Simulation summary

Task: estimate the r²SCAN result for Y3La5S8 in R-3m, #166.
Answer: L* (CIELAB colour) 73, redness (a*) 14, colour coordinate b* 24 and chroma in the CIE L*a*b* colour space 28

Task: estimate the r²SCAN result for VFe4Pt5 in P4/mmm.
Answer: magnetic moment 0.00 μ_B/atom

Task: estimate the r2SCAN+rVV10 result for NpBa2Na3Se6 in C2/m, #12.
Answer: magnetic moment 0.00 μ_B/atom

Task: estimate the r²SCAN result for Pd9SrAs2 in I41/amd, #141.
Answer: electronic DOS at the Fermi energy 0.45 per eV per atom